Relaxed structures from a DFT study of Ce on Al's site in Ga3AlP4 (P-43m)

They can include metastable forms and reference structures, such as a clean host or a free molecule. Learned potentials proposed many of the starting structures, and made any amorphous part.

A periodic cell (Al5CeGa18P24, charge +1), relaxed in r2SCAN with forces of up to 0.22 eV/Å left:
48
Lattice="-5.4595 -5.4595 5.4595 -5.4595 5.4595 5.4595 -5.4595 0 -10.9189" pbc="T T T"
P -9.538 -1.404 -6.837
P -6.81 1.299 -6.829
Ce -10.388 -4.929 -5.984
Al -5.441 -0.016 -5.471
Ga -8.109 -2.653 -5.38
Ga -8.13 2.621 -5.417
P -12.146 4.195 -4.224
P -9.57 1.334 -4.085
P -4.14 1.374 -4.117
P -6.782 -1.318 -4.037
P -9.372 -3.932 -3.794
Ga -13.561 -0.073 -2.799
Ga -2.827 -0.051 -2.799
Ga -10.936 2.769 -2.784
Ga -5.465 -2.747 -2.693
Ga -8.216 0.004 -2.701
Ga -5.481 2.733 -2.727
Ga -10.949 -2.678 -2.619
P -4.1 -1.393 -1.353
P -12.312 1.369 -1.355
P -6.84 1.374 -1.374
P -6.817 -4.076 -1.293
P -9.58 -1.314 -1.304
P -9.557 4.055 -1.342
Al -5.473 -0.003 -0.057
Ga -8.226 -2.721 0.016
Al -10.934 0.039 0.042
Ga -8.192 2.707 0.015
P -6.875 -1.299 1.322
P -4.11 1.3 1.328
P -12.299 -1.365 1.366
P -9.568 1.381 1.396
P -6.83 4.081 1.375
Ga -5.534 -2.642 2.647
Ga -2.673 -0.049 2.655
Ga -5.511 2.614 2.667
Ga -13.578 -0.055 2.848
Ga -8.231 0.003 2.755
P -7.107 -3.922 3.909
P -3.925 3.798 3.919
P -9.626 -1.324 4.108
P -6.847 1.335 4.11
Al -5.432 -0.01 5.424
Ga -8.303 -2.678 5.48
Al -10.931 0.028 5.509
Ga -8.13 2.771 5.491
P -6.774 -1.416 6.771
P -9.549 1.367 6.878

A periodic cell (Al5CeGa18P24, charge -1, atomic moments summing to 1.3 μB), relaxed in r2SCAN with forces of up to 0.21 eV/Å left:
48
Lattice="-5.4595 -5.4595 5.4595 -5.4595 5.4595 5.4595 -5.4595 0 -10.9189" pbc="T T T"
P -9.37 3.772 -7.004
P -9.539 -1.394 -6.832
P -6.809 1.284 -6.835
Ce -10.258 -4.771 -6.115
Al -5.444 -0.02 -5.487
Ga -8.136 2.614 -5.433
Ga -8.121 -2.665 -5.343
P -12.139 4.215 -4.234
P -9.572 1.339 -4.079
P -4.156 1.373 -4.14
P -6.776 -1.312 -4.037
P -9.341 -3.928 -3.729
Ga -13.558 -0.121 -2.8
Ga -2.841 -0.035 -2.797
Ga -10.963 2.779 -2.785
Ga -8.224 0.005 -2.701
Ga -5.48 2.725 -2.732
Ga -10.937 -2.69 -2.623
P -4.11 -1.404 -1.361
P -12.312 1.359 -1.357
P -6.841 1.372 -1.374
P -6.803 -4.082 -1.262
P -9.585 -1.31 -1.293
P -9.554 4.034 -1.331
Al -5.468 -0.005 -0.062
Ga -8.229 -2.721 0.017
Al -10.952 0.039 0.042
Ga -8.192 2.694 0.026
P -6.871 -1.292 1.318
P -4.118 1.293 1.32
P -12.308 -1.372 1.374
P -9.58 1.374 1.401
P -6.835 4.074 1.383
Ga -2.68 -0.071 2.647
Ga -5.565 -2.651 2.659
Ga -5.491 2.616 2.681
Ga -8.23 0.006 2.763
Ga -10.938 2.7 2.777
Ga -13.58 -0.047 2.874
P -7.164 -3.91 3.881
P -9.637 -1.32 4.105
P -6.852 1.343 4.115
Al -5.426 -0.01 5.419
Ga -8.305 -2.686 5.464
Al -10.919 0.026 5.531
Ga -8.136 2.785 5.517
P -6.76 -1.42 6.752
P -9.541 1.357 6.88

A periodic cell (Al5CeGa18P24, charge -3), relaxed in r2SCAN with forces of up to 0.18 eV/Å left:
48
Lattice="-5.4595 -5.4595 5.4595 -5.4595 5.4595 5.4595 -5.4595 0 -10.9189" pbc="T T T"
P -9.556 -1.349 -6.808
P -6.828 1.291 -6.839
Ce -10.056 -4.6 -6.306
Al -5.457 -0.011 -5.489
Ga -8.109 -2.66 -5.354
Ga -8.161 2.619 -5.432
P -12.12 4.243 -4.254
P -9.582 1.349 -4.062
P -4.158 1.362 -4.134
P -6.777 -1.31 -4.035
P -9.361 -3.974 -3.781
Ga -13.565 -0.129 -2.785
Ga -2.847 -0.035 -2.785
Ga -10.98 2.8 -2.792
Ga -5.478 -2.758 -2.672
Ga -8.24 -0.005 -2.697
Ga -5.495 2.716 -2.736
Ga -10.926 -2.713 -2.644
P -12.255 1.36 -1.35
P -6.856 1.362 -1.365
P -6.805 -4.096 -1.27
P -4.117 -1.396 -1.345
P -9.581 -1.334 -1.292
P -9.567 4.047 -1.325
Ga -8.224 -2.735 0.021
Al -10.943 0.026 0.044
Al -5.476 -0.002 -0.048
Ga -8.208 2.7 0.033
P -6.871 -1.299 1.33
P -4.118 1.29 1.337
P -12.312 -1.37 1.37
P -9.578 1.363 1.414
P -6.84 4.075 1.385
Ga -2.679 -0.096 2.648
Ga -5.551 -2.648 2.662
Ga -5.509 2.607 2.699
Ga -8.245 -0.021 2.782
Ga -13.593 -0.047 2.87
P -7.113 -3.966 3.91
P -3.985 3.791 3.968
P -9.646 -1.355 4.113
P -6.879 1.336 4.12
Al -5.441 0.014 5.433
Ga -8.283 -2.714 5.458
Al -10.917 0.014 5.528
Ga -8.125 2.795 5.534
P -6.766 -1.413 6.758
P -9.545 1.359 6.836

A periodic cell (Al5CeGa18P24, charge -3, atomic moments summing to 1.3 μB), relaxed in r2SCAN with forces of up to 0.22 eV/Å left:
48
Lattice="-5.4595 -5.4595 5.4595 -5.4595 5.4595 5.4595 -5.4595 0 -10.9189" pbc="T T T"
P -9.537 -1.364 -6.83
P -6.819 1.296 -6.841
Ce -10.101 -4.583 -6.246
Al -5.457 -0.012 -5.495
Ga -8.156 2.627 -5.438
Ga -8.108 -2.66 -5.315
P -12.122 4.235 -4.25
P -9.587 1.345 -4.074
P -4.164 1.367 -4.144
P -6.77 -1.301 -4.025
P -9.349 -3.979 -3.732
Ga -13.54 -0.167 -2.813
Ga -2.863 -0.044 -2.79
Ga -10.996 2.785 -2.789
Ga -8.233 0.012 -2.699
Ga -5.486 2.724 -2.739
Ga -10.918 -2.704 -2.633
P -12.301 1.348 -1.351
P -6.848 1.374 -1.37
P -6.799 -4.096 -1.258
P -4.117 -1.416 -1.338
P -9.579 -1.312 -1.291
P -9.578 4.02 -1.32
Al -5.47 0.002 -0.056
Ga -8.229 -2.734 0.014
Al -10.958 0.03 0.045
Ga -8.203 2.691 0.037
P -6.878 -1.287 1.315
P -4.108 1.293 1.32
P -12.318 -1.369 1.375
P -9.586 1.364 1.408
P -6.84 4.077 1.386
Ga -2.666 -0.088 2.636
Ga -5.586 -2.645 2.655
Ga -5.488 2.62 2.684
Ga -8.239 -0.002 2.772
Ga -10.94 2.692 2.788
Ga -13.594 -0.061 2.897
P -7.145 -3.973 3.894
P -3.969 3.816 3.956
P -9.639 -1.333 4.106
P -6.859 1.342 4.116
Ga -8.287 -2.707 5.442
Al -5.424 -0.001 5.414
Al -10.914 0.018 5.538
Ga -8.125 2.785 5.546
P -6.738 -1.437 6.731
P -9.548 1.354 6.876

A periodic cell (Al5CeGa18P24, charge -2, atomic moments summing to 1 μB), relaxed in r2SCAN with forces of up to 0.21 eV/Å left:
48
Lattice="-5.4595 -5.4595 5.4595 -5.4595 5.4595 5.4595 -5.4595 0 -10.9189" pbc="T T T"
P -6.666 -1.207 -9.708
P -9.543 -1.367 -6.829
P -6.819 1.291 -6.839
Ce -10.181 -4.647 -6.189
Al -5.458 -0.019 -5.5
Ga -8.148 2.631 -5.437
Ga -8.121 -2.665 -5.341
P -4.164 1.368 -4.153
P -9.581 1.357 -4.074
P -6.779 -1.314 -4.037
P -9.333 -3.961 -3.722
Ga -13.55 -0.147 -2.801
Ga -2.864 -0.043 -2.795
Ga -10.988 2.8 -2.788
Ga -8.23 0.014 -2.708
Ga -5.476 2.708 -2.732
Ga -10.923 -2.7 -2.629
P -4.122 -1.421 -1.352
P -12.301 1.345 -1.36
P -6.843 1.369 -1.37
P -9.575 -1.317 -1.297
P -9.564 4.018 -1.323
P -6.792 -4.093 -1.25
Al -5.468 -0.007 -0.054
Ga -8.226 -2.738 0.013
Al -10.954 0.029 0.039
Ga -8.2 2.678 0.033
P -6.875 -1.297 1.321
P -4.117 1.292 1.322
P -12.305 -1.381 1.379
P -9.586 1.367 1.404
P -6.842 4.07 1.385
Ga -2.678 -0.083 2.643
Ga -5.571 -2.653 2.661
Ga -5.487 2.627 2.685
Ga -8.229 0.009 2.771
Ga -10.947 2.683 2.781
Ga -13.581 -0.058 2.893
P -7.176 -3.944 3.88
P -3.944 3.816 3.94
P -9.633 -1.332 4.103
P -6.854 1.352 4.116
Al -5.425 0.002 5.42
Ga -8.296 -2.691 5.459
Al -10.906 0.016 5.543
Ga -8.126 2.8 5.534
P -6.747 -1.42 6.745
P -9.532 1.347 6.876

A periodic cell (Al5CeGa18P24, charge -2, atomic moments summing to 1.7 μB), relaxed in r2SCAN with forces of up to 0.14 eV/Å left:
48
Lattice="-5.4595 -5.4595 5.4595 -5.4595 5.4595 5.4595 -5.4595 0 -10.9189" pbc="T T T"
P -9.548 -1.402 -6.824
P -6.82 1.283 -6.848
Ce -10.235 -4.764 -6.128
Al -5.448 -0.014 -5.497
Ga -8.145 2.612 -5.434
Ga -8.11 -2.658 -5.329
P -12.128 4.216 -4.248
P -9.594 1.348 -4.077
P -4.157 1.369 -4.148
P -6.763 -1.3 -4.033
P -9.344 -3.935 -3.742
Ga -13.561 -0.125 -2.796
Ga -2.841 -0.032 -2.801
Ga -10.998 2.772 -2.785
Ga -5.461 -2.745 -2.677
Ga -8.228 0.012 -2.709
Ga -5.475 2.734 -2.735
Ga -10.928 -2.699 -2.628
P -6.845 1.376 -1.375
P -6.792 -4.085 -1.271
P -4.091 -1.397 -1.344
P -9.586 -1.295 -1.295
P -12.316 1.353 -1.338
P -9.574 4.04 -1.348
Al -5.47 -0.003 -0.065
Ga -8.229 -2.72 0.004
Ga -8.198 2.717 0.016
Al -10.95 0.041 0.055
P -6.88 -1.284 1.309
P -4.103 1.276 1.321
P -12.312 -1.367 1.375
P -9.566 1.377 1.403
P -6.831 4.077 1.383
Ga -2.672 -0.101 2.645
Ga -5.578 -2.648 2.651
Ga -5.49 2.603 2.677
Ga -8.228 0.001 2.774
Ga -13.586 -0.039 2.872
P -7.152 -3.926 3.882
P -3.933 3.764 3.924
P -9.638 -1.319 4.118
P -6.847 1.342 4.126
Al -5.428 -0.016 5.423
Ga -8.29 -2.701 5.46
Al -10.919 0.031 5.536
Ga -8.125 2.774 5.536
P -6.759 -1.421 6.757
P -9.548 1.361 6.887

A periodic cell (Al5CeGa18P24, charge +2, atomic moments summing to 0.8 μB), relaxed in r2SCAN with forces of up to 0.17 eV/Å left:
48
Lattice="-5.4595 -5.4595 5.4595 -5.4595 5.4595 5.4595 -5.4595 0 -10.9189" pbc="T T T"
P -9.562 -1.429 -6.805
P -6.866 1.334 -6.836
Ga -8.057 -2.697 -5.486
Al -5.461 -0.002 -5.504
Ga -8.223 2.73 -5.47
P -6.771 -1.344 -4.076
P -9.551 1.342 -4.112
P -12.219 4.091 -4.149
P -9.174 -3.86 -3.713
Ga -2.845 -0.139 -2.885
Ga -8.184 0.001 -2.755
Ga -10.904 2.711 -2.76
Ga -5.46 2.702 -2.756
Ga -13.646 -0.077 -2.713
Ga -10.943 -2.681 -2.612
P -4.09 -1.394 -1.359
P -12.259 1.322 -1.393
P -6.822 1.356 -1.393
P -9.56 4.048 -1.352
P -9.527 -1.323 -1.337
Ga -8.178 -2.729 -0.01
Al -10.906 0.012 0.032
Al -5.45 0.011 -0.047
Ga -8.177 2.688 -0.01
P -9.587 -4.085 1.292
P -12.271 -1.396 1.339
P -6.83 -1.328 1.324
P -6.797 4.048 1.334
P -4.1 1.326 1.378
P -9.534 1.359 1.373
Ga -5.41 -2.687 2.6
Ga -2.715 -0.079 2.698
Ga -8.172 0.002 2.735
Ga -10.898 2.705 2.732
Ga -5.449 2.721 2.748
Ga -13.511 -0.141 2.865
P -7.182 -3.86 3.694
P -9.592 -1.339 4.052
P -6.805 1.342 4.091
P -12.232 1.377 4.144
P -4.151 4.114 4.14
Ga -8.145 2.722 5.446
Ce -5.471 -4.722 5.472
Ga -8.307 -2.691 5.462
Al -10.902 -0.002 5.483
Al -5.451 -0.015 5.452
P -6.797 -1.434 6.788
P -9.494 1.33 6.817

A periodic cell (Al5CeGa18P24, atomic moments summing to 0.9 μB), relaxed in r2SCAN with forces of up to 0.20 eV/Å left:
48
Lattice="-5.4595 -5.4595 5.4595 -5.4595 5.4595 5.4595 -5.4595 0 -10.9189" pbc="T T T"
Ce -5.605 0.137 -10.751
P -6.832 1.317 -6.875
Ga -8.121 -2.68 -5.469
Al -5.461 -0.001 -5.503
Ga -8.189 2.669 -5.477
P -4.133 1.364 -4.16
P -6.778 -1.332 -4.1
P -9.576 1.328 -4.101
P -9.289 -3.863 -3.848
Ga -2.814 -0.042 -2.822
Ga -5.477 2.697 -2.751
Ga -10.914 -2.673 -2.665
Ga -8.195 -0.017 -2.746
Ga -10.935 2.612 -2.663
P -4.102 -1.389 -1.371
P -6.838 1.353 -1.39
P -9.573 4.06 -1.378
P -9.554 -1.323 -1.319
P -12.306 1.281 -1.306
Ga -8.191 -2.738 -0.012
Al -5.471 -0.001 -0.049
Ga -8.221 2.684 -0.018
Al -10.936 -0.028 0.062
P -6.835 -1.333 1.304
P -4.093 1.319 1.321
P -6.867 4.036 1.345
P -12.308 -1.408 1.371
P -9.574 1.348 1.378
Ga -5.478 -2.695 2.647
Ga -8.203 -0.027 2.713
Ga -10.925 2.716 2.729
Ga -5.484 2.658 2.683
Ga -2.819 -0.063 2.766
Ga -13.588 -0.034 2.798
P -7.054 -3.919 3.827
P -4.052 3.944 4.005
P -4.158 -1.405 4.133
P -9.622 -1.345 4.065
P -6.844 1.322 4.082
P -12.255 1.357 4.135
Ga -8.265 -2.693 5.417
Ga -8.276 2.612 5.435
Al -10.963 -0.041 5.485
Al -5.502 -0.028 5.475
P -6.846 -1.402 6.819
P -9.609 1.284 6.839
P -7.067 3.782 7.033
Ga -8.202 -0.047 8.193

A periodic cell (Al5CeGa18P24, charge -1, atomic moments summing to 1.2 μB), relaxed in r2SCAN with forces of up to 0.42 eV/Å left:
48
Lattice="-5.4595 -5.4595 5.4595 -5.4595 5.4595 5.4595 -5.4595 0 -10.9189" pbc="T T T"
Ce -5.692 0.188 -10.66
P -6.845 1.356 -6.874
Al -5.476 0.039 -5.51
Ga -8.21 2.724 -5.487
Ga -8.131 -2.629 -5.449
P -6.776 -1.288 -4.084
P -9.571 1.363 -4.091
P -9.286 -3.816 -3.827
Ga -2.813 0.013 -2.804
Ga -5.477 -2.716 -2.713
Ga -10.916 -2.628 -2.653
Ga -13.67 -0.026 -2.706
Ga -8.205 0.018 -2.736
Ga -10.94 2.642 -2.658
Ga -5.489 2.733 -2.747
P -4.108 -1.356 -1.363
P -6.847 1.395 -1.382
P -9.578 4.088 -1.366
P -6.806 -4.061 -1.298
P -9.566 -1.28 -1.301
P -12.312 1.321 -1.286
Ga -8.206 -2.701 0.004
Al -5.483 0.034 -0.046
Ga -8.222 2.716 -0.001
Al -10.954 0.008 0.076
P -9.614 -4.061 1.304
P -6.85 -1.287 1.316
P -4.108 1.35 1.324
P -12.329 -1.373 1.383
P -9.586 1.386 1.39
P -6.873 4.074 1.365
Ga -5.485 -2.66 2.651
Ga -8.214 0.018 2.735
Ga -5.48 2.707 2.703
Ga -13.605 0.012 2.807
Ga -2.832 -0.038 2.771
P -7.047 -3.887 3.834
P -4.098 4.021 4.037
P -4.181 -1.358 4.147
P -9.633 -1.317 4.086
P -6.848 1.358 4.092
Ga -8.264 -2.668 5.42
Al -10.972 -0.004 5.498
Al -5.508 0.014 5.491
Ga -8.284 2.643 5.455
P -6.852 -1.358 6.829
P -9.619 1.31 6.849
P -7.097 3.79 7.072

A periodic cell (Al5CeGa18P24, charge -1, atomic moments summing to 1.3 μB), relaxed in r2SCAN with forces of up to 0.18 eV/Å left:
48
Lattice="-5.4595 -5.4595 5.4595 -5.4595 5.4595 5.4595 -5.4595 0 -10.9189" pbc="T T T"
Ga -8.205 -0.038 -8.167
P -9.38 3.852 -6.976
P -9.569 -1.364 -6.788
P -6.793 1.317 -6.832
Ce -10.824 -5.287 -5.517
Al -5.437 0 -5.475
Ga -8.123 -2.652 -5.413
Al -10.914 -0.003 -5.44
Ga -8.134 2.648 -5.428
P -12.26 -1.369 -4.099
P -6.762 -1.314 -4.06
P -9.553 1.343 -4.064
P -4.14 1.386 -4.123
P -12.384 3.936 -3.978
P -9.295 -3.853 -3.787
Ga -2.805 -0.014 -2.776
Ga -5.462 -2.74 -2.695
Ga -13.605 -0.039 -2.718
Ga -8.192 -0.005 -2.709
Ga -10.92 2.68 -2.667
Ga -5.47 2.719 -2.706
Ga -10.914 -2.649 -2.628
P -6.83 1.362 -1.356
P -6.783 -4.07 -1.266
P -4.092 -1.387 -1.348
P -9.554 -1.301 -1.275
P -12.299 1.342 -1.294
P -9.537 4.064 -1.335
Ga -8.196 -2.719 0.034
Al -5.453 0.003 -0.031
Ga -8.185 2.7 0.027
Al -10.933 0.02 0.078
P -6.828 -1.306 1.337
P -4.088 1.314 1.341
P -12.291 -1.377 1.399
P -9.56 1.375 1.408
P -6.839 4.073 1.394
Ga -5.478 -2.663 2.69
Ga -5.471 2.649 2.696
Ga -13.574 -0.009 2.844
Ga -8.198 -0.002 2.755
P -7.096 -3.862 3.867
P -9.619 -1.311 4.11
P -6.831 1.339 4.115
Ga -8.272 -2.659 5.478
Al -10.933 0.006 5.536
Ga -8.231 2.667 5.49
P -9.574 1.324 6.894

A periodic cell (Al5CeGa18P24, charge -1, atomic moments summing to 1.3 μB), relaxed in r2SCAN:
48
Lattice="-5.4595 -5.4595 5.4595 -5.4595 5.4595 5.4595 -5.4595 0 -10.9189" pbc="T T T"
P -6.798 1.328 -6.861
Ga -8.122 -2.673 -5.453
Al -5.429 0.012 -5.497
Ga -8.152 2.675 -5.476
Ce -10.961 -5.359 -5.399
P -6.766 -1.307 -4.105
P -9.553 1.354 -4.102
P -12.471 3.85 -3.9
P -9.301 -3.865 -3.849
Ga -13.609 -0.015 -2.754
Ga -2.79 -0.01 -2.818
Ga -10.905 -2.67 -2.677
Ga -5.459 -2.71 -2.724
Ga -8.185 -0.006 -2.741
Ga -10.916 2.641 -2.67
P -4.078 -1.365 -1.375
P -6.825 1.38 -1.399
P -9.549 4.08 -1.372
P -6.792 -4.072 -1.317
P -9.561 -1.297 -1.32
P -12.29 1.313 -1.301
Al -5.459 0.017 -0.07
Ga -8.184 -2.689 -0.007
Ga -8.191 2.724 -0.008
Al -10.917 0.008 0.072
P -9.573 -4.07 1.304
P -6.815 -1.294 1.311
P -4.084 1.324 1.31
P -12.293 -1.374 1.372
P -9.55 1.381 1.389
P -6.834 4.074 1.358
Ga -10.912 -2.717 2.714
Ga -5.469 -2.67 2.664
Ga -8.191 -0.008 2.731
Ga -5.456 2.666 2.678
Ga -13.577 -0.01 2.804
Ga -2.783 -0.025 2.759
P -7.053 -3.88 3.841
P -3.959 3.924 3.941
P -4.129 -1.379 4.128
P -9.605 -1.314 4.097
P -6.824 1.354 4.092
Ga -8.242 -2.68 5.436
Al -10.951 0.001 5.489
Al -5.466 0.002 5.462
Ga -8.245 2.652 5.459
P -6.8 -1.379 6.795
P -9.594 1.318 6.853

A periodic cell (Al5CeGa18P24, charge +1), relaxed in r2SCAN with forces of up to 0.32 eV/Å left:
48
Lattice="-5.4595 -5.4595 5.4595 -5.4595 5.4595 5.4595 -5.4595 0 -10.9189" pbc="T T T"
P -6.816 1.368 -6.887
P -9.587 -1.397 -6.787
Ga -8.065 -2.671 -5.5
Al -5.436 0.026 -5.522
Ga -8.215 2.76 -5.498
Al -10.935 -0.003 -5.44
P -6.745 -1.321 -4.119
P -9.517 1.338 -4.123
P -9.262 -3.908 -3.923
P -12.449 3.795 -3.92
Ga -2.778 -0.044 -2.857
Ga -8.138 0.005 -2.762
Ga -10.853 -2.652 -2.681
Ga -13.674 -0.031 -2.69
Ga -10.85 2.613 -2.677
P -4.062 -1.359 -1.382
P -6.79 1.38 -1.407
P -9.531 4.086 -1.392
P -9.5 -1.31 -1.35
P -12.254 1.3 -1.337
Al -5.429 0.036 -0.051
Ga -8.146 -2.718 -0.032
Al -10.885 -0.007 0.039
Ga -8.168 2.71 -0.032
P -9.548 -4.076 1.281
P -12.259 -1.391 1.341
P -6.791 -1.313 1.292
P -4.048 1.363 1.342
P -6.807 4.059 1.331
P -9.524 1.377 1.353
Ga -5.412 -2.67 2.607
Ga -10.893 -2.743 2.684
Ga -8.157 0.005 2.689
Ga -10.88 2.738 2.707
Ga -5.426 2.753 2.747
Ga -2.79 -0.056 2.778
Ga -13.536 -0.041 2.778
P -6.988 -3.917 3.788
P -9.571 -1.325 4.035
P -6.794 1.339 4.064
P -12.222 1.382 4.101
P -4.179 4.165 4.171
Ga -8.239 -2.666 5.387
Ga -8.233 2.625 5.396
Al -10.924 -0.017 5.451
Ce -5.869 -5.021 5.868
P -6.827 -1.393 6.821
P -9.559 1.304 6.81

A periodic cell (Al5CeGa18P24, atomic moments summing to 0.9 μB), relaxed in r2SCAN with forces of up to 0.11 eV/Å left:
48
Lattice="-5.4595 -5.4595 5.4595 -5.4595 5.4595 5.4595 -5.4595 0 -10.9189" pbc="T T T"
P -9.533 -1.401 -6.841
P -6.802 1.287 -6.845
Ce -10.412 -4.942 -5.96
Al -5.438 -0.019 -5.483
Ga -8.122 -2.659 -5.37
Ga -8.131 2.613 -5.433
P -12.15 4.185 -4.223
P -9.576 1.344 -4.078
P -4.15 1.376 -4.13
P -6.775 -1.311 -4.045
P -9.343 -3.899 -3.757
Ga -13.559 -0.097 -2.797
Ga -2.837 -0.036 -2.793
Ga -10.967 2.765 -2.777
Ga -5.471 -2.749 -2.693
Ga -8.215 0.005 -2.704
Ga -5.482 2.739 -2.73
Ga -10.934 -2.672 -2.623
P -4.097 -1.407 -1.353
P -12.322 1.362 -1.353
P -6.837 1.375 -1.376
P -6.808 -4.081 -1.28
P -9.581 -1.298 -1.288
P -9.559 4.042 -1.349
Al -5.468 -0.008 -0.065
Ga -8.222 -2.716 0.016
Al -10.95 0.044 0.048
Ga -8.192 2.707 0.017
P -6.862 -1.294 1.319
P -4.104 1.288 1.315
P -12.309 -1.365 1.368
P -9.57 1.378 1.397
P -6.832 4.082 1.38
Ga -2.672 -0.07 2.647
Ga -5.54 -2.653 2.663
Ga -5.489 2.619 2.666
Ga -8.223 0.006 2.754
Ga -13.59 -0.037 2.853
P -7.148 -3.892 3.877
P -3.893 3.771 3.894
P -9.635 -1.308 4.11
P -6.842 1.344 4.112
Al -5.421 -0.011 5.418
Ga -8.302 -2.675 5.466
Al -10.926 0.035 5.529
Ga -8.133 2.764 5.512
P -6.76 -1.409 6.755
P -9.538 1.361 6.889

A periodic cell (Al11CeGa36P48, charge +1), relaxed in r2SCAN:
96
Lattice="5.4595 10.9189 5.4595 5.4595 5.4595 -10.9189 -5.4595 10.9189 -5.4595" pbc="T T T"
P 1.531 17.909 -14.717
Ga 2.803 16.33 -13.546
P 1.364 14.985 -12.269
Al 5.451 10.896 -10.91
Ga 2.731 13.623 -10.908
Al 0.004 16.361 -10.915
Ga 2.731 19.101 -10.908
P 1.355 12.261 -9.554
P -1.367 14.99 -9.55
P 4.099 14.992 -9.56
P 1.363 17.729 -9.559
P 4.098 20.473 -9.562
P 4.086 9.54 -9.547
Ga 2.727 10.91 -8.18
Ga 8.184 10.921 -8.178
Ga -0.02 13.611 -8.194
Ga 5.459 13.624 -8.193
Ga 2.73 16.354 -8.207
Ga 0 19.095 -8.197
Ga 5.455 19.096 -8.211
Ga 2.738 21.846 -8.203
Ga 5.453 24.616 -8.249
Ga 5.423 8.26 -8.073
P 9.285 17.896 -7.002
P 1.367 14.968 -6.854
P 4.107 17.717 -6.851
P 6.792 20.504 -6.862
P 4.097 23.233 -6.858
P 4.087 6.805 -6.809
P 1.369 9.535 -6.825
P 6.835 9.598 -6.772
P -1.405 12.236 -6.796
P 4.1 12.268 -6.825
P 6.827 14.989 -6.839
P 1.375 20.468 -6.844
Ce -4.963 11.348 -5.933
Al 0.068 5.439 -5.5
Ga 2.734 13.628 -5.467
Ga 8.261 13.701 -5.457
Al 0.027 16.346 -5.51
Al 5.467 16.358 -5.481
Ga 2.746 19.088 -5.505
Al 5.461 21.874 -5.513
Ga 2.735 24.557 -5.465
Ga 2.736 8.177 -5.443
Al 0.006 10.887 -5.45
Al 5.476 10.955 -5.425
Ga -2.661 13.702 -5.384
Ga 8.096 19.174 -5.441
P 9.698 15.132 -4.232
P 1.401 17.685 -4.171
P 4.157 20.44 -4.17
P 1.369 6.803 -4.085
P -1.362 9.532 -4.086
P 4.107 9.555 -4.097
P 1.368 12.267 -4.101
P 6.867 12.323 -4.106
P -1.312 15.05 -4.068
P 4.109 14.992 -4.117
P 6.832 17.715 -4.109
Ga 2.756 16.355 -2.756
Ga 8.266 16.354 -2.797
Ga -0.02 18.981 -2.835
Ga 2.809 21.755 -2.82
Ga 2.732 5.425 -2.726
Ga 0.009 8.163 -2.718
Ga 2.739 10.906 -2.732
Ga 0.024 13.628 -2.724
Ga 5.484 13.648 -2.74
Ga 5.49 19.086 -2.746
P 1.567 20.149 -1.577
P -1.362 6.802 -1.362
P 4.097 6.798 -1.373
P 1.373 9.54 -1.371
P 4.115 12.277 -1.38
P 1.381 15.013 -1.383
P 6.877 15.005 -1.402
P -1.356 17.73 -1.368
P 4.159 17.689 -1.397
P 1.345 4.041 -1.345
P -1.325 12.286 -1.327
Ga 2.728 8.16 -0.014
Al 0.006 10.89 -0.004
Al 5.46 10.893 -0.018
Ga 2.739 13.636 -0.032
Al 0.012 16.36 -0.014
Ga 2.825 18.988 0.022
P 4.097 9.53 1.346
P 1.344 12.289 1.311
P 4.088 15.051 1.3
P 1.364 6.804 1.355
P 6.809 12.248 1.379
P 1.362 17.73 1.357
Ga 2.644 10.87 2.643
Ga 5.4 13.698 2.651
Ga 2.733 16.38 2.718
